First-principles data

DFT (PBE) gives Zr4CoAu (I422, no. 97) (remark: without LO-TO splitting) a highest Γ-point phonon frequency of 204 cm⁻¹.

rev-vdW-DF2 predicts that ScSbSe2Te (R3m, no. 160) has a volume per atom of 27.6 Å^3/atom.

DFT-LDA predicts that aluminum incorporated on the germanium sublattice (next to 2 Ge, 2 Pd and 4 Pt) in Pt3PdGe2Si2 (Pm, no. 6) (25% Al) has a near-Fermi-level density of states (DOS, window half-width ≈ 0.4 eV) of 0.236 states/eV per atom.

DFT-LDA gives boron incorporated on the carbon sublattice (site 2 of 5) in TiSi4C5 (R3m, no. 160) (1 in 20) (remark: doubtful: it includes the strain energy of another functional's geometry) a substitutional energy of 1.93 eV.

DFT (PBEsol) predicts that the ThHg2(11-20) surface (P6_3/mmc, no. 194) (7.2 Å film) has a work function of 4.13 eV.

HSE06@PBE gives a 2D sheet of ordered W0.5Mo0.5SeTe (remark: doubtful) a conduction band minimum below the vacuum level of 3.79 eV.

MACE-MPA-0 (machine-learned potential) predicts that Lu2ScAlO6 (R3) has a volume per atom of 11.9 Å^3/atom.

DFT (PBEsol) predicts that TiGeSi2N4O2 (P1, no. 1) has a largest normal-mode wavenumber at the simulation cell's Brillouin-zone center of 979.4 cm⁻¹ and a formation energy referenced to the Cc phases of GeSiN2O and TiSiN2O of 9.914 meV/atom.

DFT (PBE) predicts that the Mn2Al5(100) surface (P4/mbm, no. 127) (13.2 Å film) has a work function of 4.13 eV.

PET-OMat-S (machine-learned potential) predicts that the (11-20) surface of InAl2N3 (P3m1) (9.8 Å film) has a surface energy σ of 1.50 J/m².

vdW-DF-C09 predicts that FeAl2O4 spinel has a largest local magnetic moment (spin contribution) of 3.456 Bohr magnetons.

vdW-DF-cx gives a neutral W vacancy in TaWS4 (P-3m1) (36-atom cell, from the pure elements) (remark: doubtful: it includes the strain energy of another functional's geometry) a defect formation enthalpy ΔHf of 5.82 eV.

rev-vdW-DF2 predicts that a neutral rhenium-on-tin antisite defect (site 1 of 2) in MoReSn2S8 (Pmm2, no. 25) (24-atom cell, from the pure elements) has a defect formation enthalpy ΔHf of -0.45 eV.

rSCAN gives nitrogen incorporated on the carbon sublattice (site 1 of 2) in ordered Si3.5Ge1.5C2 (Imm2, no. 44) (25% N) a near-Fermi-level density of states (DOS, window half-width ≈ 0.4 eV) of 0.205 states/eV per atom.

DFT-LDA predicts that magnesium incorporated on the aluminum sublattice in ordered Ga0.5Al0.5P0.5Sb0.5 (R3m, no. 160) (1 in 7) (remark: doubtful: it includes the strain energy of another functional's geometry) has a substitutional energy of -0.30 eV.

DFT (PBE) predicts that La2AlRu3 (R-3m, no. 166) has a ΔHf of -0.30 eV/atom.